First-principles data

gaseous FeCl | r2SCAN-D4//PBE0-D3(BJ) (remark: a ground state's spin is unsure) | energy of the sextet relative to the quartet: -10.2 kJ/mol
gaseous RuBr3 | r2SCAN-D4//PBE0-D3(BJ) | energy of the sextet relative to the quartet: 22.3 kJ/mol | energy of the doublet relative to the quartet: 48.5 kJ/mol